Simulation summary

| Compound | Space group | Method | Result |
|---|---|---|---|
| γ-manganese tetraphosphide | - | r2SCAN shifted to the HSE06 gap | RI (long-wavelength limit) 3.68; clamped-ion dielectric permittivity ε(∞) 13.6; n(589 nm) 4.31; birefringence in the long-wavelength limit 0.112; birefringence at 589 nm 0.373; E_onset (direct absorption, α = 1/μm) 1.95 eV |
| CaV3O13P3 | P21, #4 | r2SCAN+U shifted to the HSE06 gap | RI (long-wavelength limit) 1.78; clamped-ion dielectric permittivity ε(∞) 3.16; n(589 nm) 1.82; birefringence in the long-wavelength limit 0.037; birefringence at 589 nm 0.050; E_onset (direct absorption, α = 1/μm) 2.93 eV |
| AcSAt | R-3m, #166 | r2SCAN shifted to the HSE06 gap + SOC | RI (long-wavelength limit) 2.23; clamped-ion dielectric permittivity ε(∞) 4.98; n(589 nm) 2.35; birefringence in the long-wavelength limit 0.029; birefringence at 589 nm 0.037; V-number 14 |
| In2Ca3As4 | C2/c, #15 | r2SCAN+rVV10 shifted to the HSE06 gap | RI (long-wavelength limit) 3.13; clamped-ion dielectric permittivity ε(∞) 9.77; n(589 nm) 3.82; birefringence in the long-wavelength limit 0.119; birefringence at 589 nm 0.282; E_onset (direct absorption, α = 1/μm) 1.55 eV |
| ZrMnTlF7 | Cmcm, #63 | r2SCAN+U shifted to the HSE06 gap | RI (long-wavelength limit) 1.62; clamped-ion dielectric permittivity ε(∞) 2.63; n(589 nm) 1.64; birefringence in the long-wavelength limit 0.008; birefringence at 589 nm 0.009; V-number 51 |
| Ca3TeO6 | R3 | r2SCAN shifted to the HSE06 gap | RI (long-wavelength limit) 1.81; clamped-ion dielectric permittivity ε(∞) 3.26; n(589 nm) 1.83; birefringence in the long-wavelength limit 0.021; birefringence at 589 nm 0.022; V-number 48 |
| UBiCsO6 | Imma, #74 | r2SCAN shifted to the HSE06 gap | RI (long-wavelength limit) 2.10; clamped-ion dielectric permittivity ε(∞) 4.39; n(589 nm) 2.23; birefringence in the long-wavelength limit 0.108; birefringence at 589 nm 0.174; E_onset (direct absorption, α = 1/μm) 2.72 eV |
| C12H10Cl2N2S2 | Cc, #9 | r2SCAN+rVV10 shifted to the HSE06 gap | RI (long-wavelength limit) 1.96; clamped-ion dielectric permittivity ε(∞) 3.83; n(589 nm) 2.06; birefringence in the long-wavelength limit 0.350; birefringence at 589 nm 0.421; V-number 10 |
| NbO2F (niobium dioxyfluoride) | Imma, #74 | r2SCAN shifted to the HSE06 gap | RI (long-wavelength limit) 2.03; clamped-ion dielectric permittivity ε(∞) 4.13; n(589 nm) 2.12; birefringence in the long-wavelength limit 0.323; birefringence at 589 nm 0.376; V-number 16 |
| Mn2CdBr6 | C2/m, #12 | r2SCAN+U+rVV10 shifted to the HSE06 gap | RI (long-wavelength limit) 1.96; clamped-ion dielectric permittivity ε(∞) 3.84; n(589 nm) 2.01; birefringence in the long-wavelength limit 0.044; birefringence at 589 nm 0.050; V-number 28 |
| Tl2DyScS4 | P2/m | r2SCAN shifted to the HSE06 gap | RI (long-wavelength limit) 2.65; clamped-ion dielectric permittivity ε(∞) 7.00; n(589 nm) 2.86; birefringence in the long-wavelength limit 0.100; birefringence at 589 nm 0.133; E_onset (direct absorption, α = 1/μm) 2.93 eV |
| PaPtKSe3 | Cmcm, #63 | r2SCAN+rVV10 shifted to the HSE06 gap | RI (long-wavelength limit) 2.96; clamped-ion dielectric permittivity ε(∞) 8.79; n(589 nm) 3.93; birefringence in the long-wavelength limit 0.643; birefringence at 589 nm 2.139; E_onset (direct absorption, α = 1/μm) 1.54 eV |